ordered AlP0.4As0.6 (No. 5), (100) face, t_film = 4.4 Å | LDA | ionization potential 4.86 eV
zinc-blende indium(III) phosphide (No. 216), (110) face, t_film = 18.7 Å | HSE12s | ionization potential 5.63 eV [experiment: ionisation energy 5.68 eV (single crystal, (110) face, photoelectric threshold)]
Ba2InO3F (P4/nmm), (100) surface, 10.4 Å film | PBEsol | ionization potential 4.15 eV
ordered Hf0.5Zr0.5SSe (No. 11), two-dimensional crystal, layer count 4 | HISS | ionization potential 6.80 eV
ordered In0.5Al0.5As0.5Sb0.5 (No. 31), (110) face, t_film = 7.5 Å | LDA | ionization potential 5.11 eV
SrZn2As2 (No. 139), (101) face, t_film = 11.5 Å | HSE06 | ionization potential 4.89 eV
Pt3PdSe8 (No. 166), two-dimensional crystal, layer count 2 | r²SCAN+D3(BJ) | ionization potential 5.48 eV
MgSnBi2 (No. 122), (110) face, t_film = 9.5 Å | PBEsol+D3(BJ) | ionization potential 4.34 eV
ThCrS3 (No. 62), (001) face, t_film = 8.8 Å | HSE06 (remark: not the ground state) | ionization potential 4.54 eV
SrCrMn2F8 (No. 65), (010) face, t_film = 11.1 Å | PBEsol (remark: not the ground state) | ionization potential 3.81 eV
germanium oxide (GeO2) (No. 12), (001) face, t_film = 10.6 Å | AM05 | ionization potential 8.14 eV
SrNiF4 (No. 36), (010) face, t_film = 21.5 Å | PBEsol (remark: not the ground state) | ionization potential 5.50 eV
ordered In0.25Al0.75As0.75Sb0.25 (No. 156), (11-20) face, t_film = 6.2 Å | HSE06 | ionization potential 5.59 eV
SrCa5O6 (No. 12), (010) face, t_film = 15.4 Å | HSE06 | ionization potential 4.49 eV
Ba3Lu2O6 (No. 139), (101) face, t_film = 8.4 Å | PBEsol | ionization potential 4.16 eV
BaVSn2F8 (No. 2), (010) face, t_film = 5.5 Å | HSE06 | ionization potential 4.20 eV
ordered In0.25Ga0.75Se, substitutional aluminum on the gallium site (Al(Ga)) (site 3 of 3) in a sheet, substitution level 1/12 | HISS | ionization potential 6.65 eV
Rb2SbF5 (Cmcm), (001) surface, 10.2 Å film | r²SCAN+D4 | ionization potential 6.41 eV
wolframite-type ScNbO4 (P2/c), (010) surface, 11.3 Å film | mBEEF | ionization potential 7.49 eV
InAl2P2Sb (No. 119), (100) face, t_film = 4.1 Å | LDA | ionization potential 5.05 eV
Li2Ba2SbBi (No. 187), (11-20) face, t_film = 12.3 Å | LDA | ionization potential 3.49 eV
ordered CdS0.8Se0.2 (No. 82), (100) face, t_film = 18.6 Å | HSE06 | ionization potential 6.40 eV
Sb2AsS2 (No. 12), two-dimensional crystal, layer count 3 | HSE06+D3 | ionization potential 4.64 eV
FrZnBi (P-6m2), (11-20) surface, 9.4 Å film | optPBE-vdW | ionization potential 3.52 eV